{"compound": "α-cristobalite SiO2 (101) with silanol number α_OH = 4.9 nm⁻² (single silanols)", "system": "adsorbed product of the step O-SiMe2(NMe2)* + iPrOH → O-SiMe2(OiPr)* + HNMe2 (earlier: SiMe2(NMe2)2 binds at O-H and loses NMe2 as HNMe2), adsorbate coverage of 0.61 per nm²", "method": "r²SCAN on r²SCAN+rVV10 geometries", "remark": "the product may have lower forms", "adsorbate-induced vacuum level shift relative to the adsorbate-free surface [eV]": -0.71}